Computed values

| compound | system | method | remark | result |
|---|---|---|---|---|
| a-GaZnO (Ga:Zn = 1:2) | Zn atom (bonded to 4 O; 2.72 Å from the defect) at interstitial H (charge -1; as a hydroxyl; nearest metals Zn at 2.4 Å, Zn at 2.5 Å, Ga at 2.6 Å, Zn at 2.7 Å and Ga at 3.2 Å) | HSE06 on r²SCAN geometries | such values missed their lab check; a learned potential made the glass; the structure isn't a minimum in HSE06; metals trap two of the electrons, and in HSE06 such forms are almost never as stable as charge +1; includes a lasting rearrangement of the glass | ⁶⁷Zn quadrupolar coupling constant C_Q 24.8 MHz |
| a-GaZnO (Ga:Zn = 1:5) | Zn atom (bonded to 3 O; to 4 O without the defect; 2.55 Å from the defect) at an O vacancy (charge +2; the missing O was bonded to 4 Zn; nearest metals Zn at 2.1 Å, Zn at 2.6 Å, Zn at 2.7 Å, Zn at 2.8 Å and Zn at 3.4 Å) | LAK on r²SCAN geometries | such values missed their lab check; a learned potential made the glass | ⁶⁷Zn quadrupolar coupling constant C_Q 48.9 MHz |
| a-InZnO (In:Zn = 1:2) | Zn atom (bonded to 4 O; 3.62 Å from the defect) at an O vacancy holding two H (charge +2; as one H on metal and a hydroxyl; the missing O was bonded to 2 In and 1 Zn; nearest metals Zn at 1.9 Å, In at 2.0 Å, In at 2.0 Å, In at 3.2 Å and Zn at 3.9 Å) | LAK on r²SCAN geometries | such values missed their lab check; a learned potential made the glass | ⁶⁷Zn quadrupolar coupling constant C_Q 18.1 MHz |
| a-GaZnO (Ga:Zn = 2:1) | Zn atom (bonded to 4 O; to 5 O without the defect; 2.79 Å from the defect) at an O vacancy (charge +2; the missing O was bonded to 2 Ga and 1 Zn; nearest metals Ga at 2.1 Å, Zn at 2.1 Å, Ga at 2.5 Å, Zn at 2.8 Å and Ga at 3.1 Å) | HSE06 on r²SCAN geometries | such values missed their lab check; a learned potential made the glass; includes a lasting rearrangement of the glass | ⁶⁷Zn quadrupolar coupling constant C_Q 21.5 MHz |
| a-InZnO (In:Zn = 1:5) | Zn atom (neighbours O at 1.97, 1.98 and 1.99 Å; H at 1.66 Å; nearest metal Zn at 2.80 Å; 1.66 Å from the defect) at interstitial H (charge -1; as H on metal; nearest metals Zn at 1.7 Å, Zn at 1.7 Å, Zn at 2.9 Å, Zn at 3.1 Å and Zn at 3.2 Å) | DFT-r2SCAN | such values missed their lab check; a learned potential made the glass; usually not the lowest form at this charge | ⁶⁷Zn quadrupolar coupling constant C_Q 12.1 MHz; electric-field-gradient (EFG) asymmetry η 0.46 |
| a-InZnO (In:Zn = 1:3) | Zn atom (bonded to 4 O; 2.90 Å from the defect) at interstitial H (charge -1; as a hydroxyl; nearest metals Zn at 2.4 Å, Zn at 2.9 Å, In at 2.9 Å, Zn at 2.9 Å and In at 3.0 Å) | DFT-r2SCAN | such values missed their lab check; a learned potential made the glass; it may ionize in a larger cell; metals trap two of the electrons, and in HSE06 such forms are almost never as stable as charge +1; includes a lasting rearrangement of the glass | ⁶⁷Zn quadrupolar coupling constant C_Q 18.2 MHz; electric-field-gradient (EFG) asymmetry η 0.63 |
| amorphous oxide with a metal composition of In:Ga:Zn = 2:1:3 | Zn atom (bonded to 4 O at 1.86 to 2.06 Å), pristine, quenched model 6 | LAK on r²SCAN geometries | such values missed their lab check; a learned potential made the glass | ⁶⁷Zn quadrupolar coupling constant C_Q -22.0 MHz |
| amorphous Ga-Zn oxide (Ga:Zn = 1:1) | Zn atom (neighbours O at 1.88, 1.93, 2.01 and 2.25 Å; nearest metal Ga at 2.84 Å; 2.48 Å from the defect) at interstitial H (charge +1; as a hydroxyl; nearest metals Ga at 2.3 Å, Zn at 2.4 Å, Zn at 2.5 Å, Ga at 2.7 Å and Ga at 2.8 Å) | HSE06 on r²SCAN geometries | such values missed their lab check; a learned potential made the glass | ⁶⁷Zn quadrupolar coupling constant C_Q -39.1 MHz; electric-field-gradient (EFG) asymmetry η 0.68 |
| amorphous In-Ga-Zn oxide (In:Ga:Zn = 2:3:1) | Zn atom (bonded to 4 O; 3.47 Å from the defect) at an O vacancy holding one H (charge +1; as H on metal; the missing O was bonded to 2 In and 2 Ga; nearest metals Ga at 1.9 Å, Ga at 2.2 Å, In at 2.4 Å, In at 2.4 Å and Zn at 3.5 Å) | LAK on r²SCAN geometries | such values missed their lab check; a learned potential made the glass | ⁶⁷Zn quadrupolar coupling constant C_Q 26.5 MHz |
| amorphous oxide with a metal composition of In:Ga:Zn = 1:3:6 | Zn atom (with a share of the trapped electrons; neighbours O at 1.99, 2.03 and 2.15 Å; nearest metal Zn at 2.41 Å; 2.61 Å from the defect) at interstitial H (charge -1; as a hydroxyl; nearest metals Zn at 2.6 Å, Zn at 2.6 Å, Zn at 2.6 Å, Ga at 2.6 Å and Zn at 2.8 Å) | DFT-r2SCAN | such values missed their lab check; a learned potential made the glass; it may ionize in a larger cell; metals trap two of the electrons, and in HSE06 such forms are almost never as stable as charge +1; includes a lasting rearrangement of the glass | ⁶⁷Zn quadrupolar coupling constant C_Q 23.2 MHz; electric-field-gradient (EFG) asymmetry η 0.53 |